DFT results

Task: estimate the rev-vdW-DF2 result for a sheet of Bi1 Sc1 Se2 Te1 (remark: doubtful: it includes the strain energy of another functional's geometry).
Answer: enthalpy of formation -0.82 eV per atom

Q: What does DFT (PBE) give for Ag1 Te2 Y1 (I4̄2d)?
A: The enthalpy of formation is -0.74 eV per atom.

Q: What does SevenNet-l3i5 (machine-learned potential) give for S2 Se1 Te1 Zn4 (Pm) (m/n superlattice, m = 2, n = 2)?
A: The volume per atom is 23.4 Å³/atom.

Q: What does rev-vdW-DF2 give for a sheet of Ge1 Sb2 Te4 (parallel bilayer, Te-on-Te stacking)?
A: The calculated band gap is 0.00 eV.

Q: What does DFT (LDA) give for a sheet of Mo1 Te2 (two stacked monolayers, same orientation, tellurium over hollow sites) (remark: doubtful)?
A: The EA is 4.05 eV.

Q: What does DFT (PBE) give for CeYCu4Si2Ge2 (P4mm) (1 + 1 superlattice)?
A: The density ρ is 6.789 g/cm3, the mean nearest-neighbour distance is 2.538 Å, the lattice parameter a is 4.071 Å, the unit-cell edge length c is 10.10 Å, the average nearest-neighbor distance around Ce (CN = 16) is 3.194 Å and the average nearest-neighbor distance around Y (CN = 16) is 3.173 Å.

Q: What does DFT (LDA) give for a sheet of S2 V1 (double layer, interlayer rotation 180°, S–S eclipsed across the interface) (remark: doubtful)?
A: The work function is 6.34 eV.

Task: estimate the DFT (PBEsol) result for Ag1 Cu2 Ni1 (I4/mmm).
Answer: volume per atom 12.4 Å³/atom

Task: estimate the PET-OMAD-S (machine-learned potential) result for CuPt-ordered Ga₀.₅Al₀.₅As.
Answer: volume per atom 22.8 Å³/atom

Task: estimate the revPBE result for ordered Al₀.₅Ga₀.₅P (P4̄m2) (m/n superlattice, m = 4, n = 4).
Answer: volume per atom 21.5 Å³/atom

Task: estimate the DFT (PBE) result for Ir1 Ni1 (Pmmn) (m/n superlattice, m = 2, n = 2).
Answer: average DOS within approximately ±0.4 eV of the Fermi level 1.367 states/eV per atom, direction-averaged Drude plasma frequency 5.309 eV and ⟨ρλ⟩ (orientational average) 6.479 10⁻¹⁶ Ω m²

Q: What does DFT (r2SCAN) give for Ge4 La1 Pd4 Sr1 (Pmmn) (m/n superlattice, m = 2, n = 2)?
A: The volume per atom is 19.7 Å³/atom.

Task: estimate the DFT (PBEsol) result for In4AsPSb2 (Pm) (1 + 1 superlattice).
Answer: volume per atom 30.6 Å³/atom

Q: What does MACE-MPA-0 (machine-learned potential) give for Hf3 Ta3 Ti2 (Pmmm) (m/n superlattice, m = 1, n = 1) (remark: doubtful: it relaxed to a cell whose proportions differ from the given one's by over 8%)?
A: The compression modulus is 135 GPa.

Task: estimate the DFT (PBE) result for ordered Ta₀.₅Nb₀.₅N (P6̄m2).
Answer: volume per atom 10.9 Å³/atom

Task: estimate the DFT (PBE) result for Al2 Br1 I1 Li2 P2 (P3m1) (m/n superlattice, m = 1, n = 1).
Answer: average DOS within approximately ±0.4 eV of the Fermi level 0.301 states/eV per atom